Formula	Symmetry	Case	Theory	Formation energy of the most stable exchange antisite pair [eV]
La2AuSb4	P-4m2, No. 115	-	r²SCAN+rVV10	1.40
Ni7Pd	Fm-3m	-	DFT (r2SCAN)	-0.26
ScNi4H4	I4/m	-	DFT (r2SCAN)	1.73
MgAs4	P41212, No. 92	-	r²SCAN+rVV10	2.70
BaMn2Ge2	I4/mmm, No. 139	-	DFT (r2SCAN)	2.49
rhombohedral Bi2Te3	R-3m	-	r²SCAN+rVV10	1.37
CaTi5O11	Pnma, No. 62	-	hybrid DFT (HSE06)	2.56
MgMoN2	P63/mmc, No. 194	-	DFT (r2SCAN)	5.75
Ti3PdAl4	P4/mmm, No. 123	-	DFT (r2SCAN)	1.07
Ag2InGaO4	P2/m, No. 10	elements: metals	DFT (r2SCAN)	-0.20
AgBiS	Pnma, No. 62	-	DFT (r2SCAN)	1.33
delta′-LiAl3	Pm-3m	-	DFT (r2SCAN)	0.45
Ho6NiBi2	P-62m	-	DFT (r2SCAN)	1.63
KTlZrS3	P21/m, No. 11	-	r²SCAN+rVV10	0.01
Mn3FeGe2	Amm2, No. 38	elements: metals	DFT (r2SCAN)	-0.03
WBe3	R-3m, No. 166	-	DFT (r2SCAN)	5.39
SrNdCuS3	Pnma, No. 62	-	DFT (r2SCAN)	0.67
LaAl4	I4/mmm, No. 139	-	DFT (r2SCAN)	3.06
spinel CoFe2O4	Fd-3m	-	r²SCAN+U	0.20
CsErMgTe3	Cmcm, No. 63	elements: metals	DFT (r2SCAN)	1.32
SbAsTe3	C2/m, No. 12	-	r²SCAN+rVV10	0.11
Ta2Mn3Ir	R-3m, No. 166	-	DFT (r2SCAN)	0.51
D019 Fe3Sn	-	-	DFT (r2SCAN)	2.05
Fe2MnAl	I4/mmm, No. 139	-	DFT (r2SCAN)	0.11
NaYSe2	R-3m, No. 166	-	r²SCAN+rVV10	1.05
Bi6WO12	R-3, No. 148	-	DFT (r2SCAN)	1.34
indium(III) antimonide-IV	Cmcm, No. 63	-	r²SCAN+rVV10	0.43
Y2RuZn4	P4/nmm, No. 129	-	DFT (r2SCAN)	1.65
NbMnSi	P-62m	-	DFT (r2SCAN)	1.71
inverse perovskite Ti3InN	-	-	DFT (r2SCAN)	3.27
Ge4Te3Se	R3m	-	r²SCAN+rVV10	1.23
Zr2AlN MAX phase	-	elements: metals	DFT (r2SCAN)	2.92